First-principles data

low-density amorphous structure of InGaZnO4 at 5.53 grams per cubic centimetre, Zn atom (bonded to 4 O; to 5 O without the defect; 3.46 Å from the defect) at interstitial H (charge -1; as H on metal; nearest metals In at 1.8 Å, In at 2.3 Å, Ga at 3.2 Å, Zn at 3.5 Å and Ga at 3.5 Å) by LAK on r²SCAN geometries (remark: such values missed their lab check; a learned potential made the glass; usually not the lowest form at this charge) -> quadrupole coupling C_Q of ⁶⁷Zn -15.4 MHz